An O atom (bonded to 1 In, 1 Ga and 1 Zn; 3.21 Å from the defect) at an O vacancy (charge 0; the missing O was bonded to 3 In; nearest metals In at 1.7 Å, In at 1.8 Å, In at 2.1 Å, Zn at 3.1 Å and In at 3.2 Å) in amorphous InGaZnO4 was studied in LAK on r2SCAN geometries (remark: such values missed their lab check; a learned potential made the glass), where its oxygen-17 quadrupolar coupling C_Q equals 4.33 MHz.
Within DD-PBE0, an O vacancy in amorphous Ga-Zn oxide (Ga:Zn = 5:1) (174-atom sample no. 1, Fermi level at the conduction band minimum, against ½O2) (remark: a learned potential made the glass; not checked against measurements) is found to have a ΔE_f of the most stable configuration among the sites, q = 0 of 2.87 eV.
Si-alloyed polar Pca2₁ HfO2 with Si on 3.12% of cation sites (unstressed, disorder represented by a single Hf31SiO64 quasirandom cell) was studied in PBEsol (remark: not checked against measurements), where its lattice parameter a equals 5.241 Å, its b-axis length equals 5.002 Å and its c lattice parameter equals 5.029 Å.
Within transition-state theory on r2SCAN+rVV10, (cyclopentadienyl)trimethoxohafnium adsorbed on a full inhibitor layer of (dimethylamino)trimethylsilane (bound by SiMe3(NMe2) → SiC5H14N* + ½ H2; 1.9 per nm²) on clean Ru(0001) (1.57 nm² surface unit cell, gas-phase pressure of 10 Pa) (remark: not checked against measurements; with estimated vibrations) is found to have a log10 of the equilibrium site occupancy (fraction of sites) by the intact molecule at 250 °C, neglecting reactions of -11.6.
the gas-phase ion-pair formation e⁻ + AlCpCl → AlCp⁺ + Cl⁻ + e⁻ was studied in ωB97M-V//ωB97X-D3(BJ) (remark: not checked against measurements), where its thermodynamic threshold energy at 0 K equals 6.76 eV.
Within rev-vdW-DF2, the step Ti(C2H5)F3* + H* → TiF3* + C2H6* on the Al-terminated γ-TiAl(110) surface (remark: this method missed its lab check; a much lower path may exist) is found to have an activation barrier with respect to the separately adsorbed reactants of 1.23 eV.
Within r2SCAN, an O vacancy near the amorphous Al2O3/β-Ga2O3(-201) interface (0.7 Å into the amorphous Al2O3 from interface 2, at a site bonded to 2 Al + 2 Ga, Fermi level at the VBM of β-Ga2O3, against O2 molecules) (remark: one site in one model; a lower structure may be missing; not checked against measurements) is found to have a formation energy of the defect with charge q = +2 of -0.04 eV.
P1 Rh2 (Fm-3m, #225) (relaxed using the r2SCAN functional) was studied in HSE06 + Boltzmann transport with a constant mean free path (remark: the same calculation in r2SCAN missed its lab check), where its apparent carrier concentration from the magnitude of the mean Hall coefficient at 295 K equals 2.54 ×10²² cm⁻³ and its Hall mobility at 295 K divided by the mean free path in nm equals 2.54 cm2/V·s.
SiH2I2 adsorbed on Si-terminated PtSi(011) (axes b < a < c) precovered with 6.3 Cl per nm² (1.58 nm² cell) was studied in RPBE//rev-vdW-DF2 (remark: the same calculation in rev-vdW-DF2 missed its lab check on clean surfaces; the surface itself rearranges), where its adsorption energy E_ads (negative = bound) equals 0.22 eV.
Within LAK on r2SCAN geometries, an O atom (bonded to 1 Ga and 2 Zn; 2.67 Å from the defect) at an O vacancy holding two H (charge 0; as two H on metals; the missing O was bonded to 2 In and 1 Zn; nearest metals In at 2.1 Å, In at 2.1 Å, Zn at 2.2 Å, In at 3.2 Å and Zn at 3.2 Å) in amorphous InGaZnO_x (In/Ga/Zn molar ratio 5/1/3) (remark: such values missed their lab check; a learned potential made the glass) is found to have an oxygen-17 quadrupolar coupling C_Q of 4.83 MHz.
Within transition-state theory on HSE06-D3(BJ)//r2SCAN+rVV10, the reaction O-H* + B2H6 → O-BH2* + BH3* + H2 (with further changes of bonds) on model SiOCH: methylated a-SiO2, 2.8 Si-CH3 nm⁻², 1.4 OH nm⁻² (1.45 nm² surface unit cell, gas-phase pressure of 10 Pa) (remark: r2SCAN+rVV10 missed its lab check on sticking probabilities; one patch of a glass that a learned potential made; other bonds change too; the slab may have a lower form) is found to have a log10 of the site-normalised net rate (s⁻¹) at 150 °C, parallel reactions not considered of -7.8, a log10 of the site-normalised net rate (s⁻¹) at 250 °C, parallel reactions not considered of -6.1, a log10 of the site-normalised net rate (s⁻¹) at 350 °C, parallel reactions not considered of -4.9 and a log10 of the site-normalised net rate (s⁻¹) at 450 °C, parallel reactions not considered of -4.0.
the gas-phase reaction Ga(OtBu) → Ga + OtBu was studied in r2SCAN-D4//PBE0-D3(BJ) (remark: not checked against measurements), where its enthalpy of bond dissociation at 298 K equals 392.1 kJ/mol.